V_O complex with 2 N replacing 2 neighboring O, near the a-Al$_{2}$O$_{3}$/a-InGaZn$_{4}$O$_{7}$ interface, within non-crystalline Al$_{2}$O$_{3}$, 0.2 Å from interface no. 1 / HISS (remark: one site in one model; includes a wider rearrangement of the stack; the same calculation in HSE06 missed its lab check) / (+4/+3) charge transition level above the a-InGaZn$_{4}$O$_{7}$ VBM 1.33 eV / (+3/+2) charge transition level above the a-InGaZn$_{4}$O$_{7}$ VBM 2.28 eV